First-principles data

## Hf$_2$CN (P4/mmm, tetragonal)
the bands' velocities (r2SCAN, with PBEsol's spin-orbit correction) results
plasma energy in r2SCAN, with any correction for spin-orbit coupling: 6.57 eV

## YTh$_2$H$_6$ (Immm, orthorhombic), spin-orbit: if heavy
the bands' velocities (r2SCAN, with PBEsol's spin-orbit correction) results
plasma energy in r2SCAN, with any correction for spin-orbit coupling: 3.50 eV

## ScHf$_2$N$_3$ (I4/mmm, tetragonal), spin-orbit: if heavy
the bands' velocities (r2SCAN, with PBEsol's spin-orbit correction) results
plasma energy in r2SCAN, with any correction for spin-orbit coupling: 7.00 eV

## ScIrSb (F$\bar{4}$3m, cubic), spin-orbit: if heavy
the bands' velocities (r2SCAN, with PBEsol's spin-orbit correction) results
plasma energy in r2SCAN, with any correction for spin-orbit coupling: 4.11 eV